DFT results

| formula | space group | system | theory | nearest-neighbor distance averaged over all atoms [Å] | film thickness measured between the outermost atomic centers [Å] | shortest interatomic distance [Å] |
|---|---|---|---|---|---|---|
| La-Pt-Zn compound LaPt2Zn2 | #139 | (100) surface plane, 4.0 Å thin film | r2SCAN | 2.609 | 1.901 | 2.537 |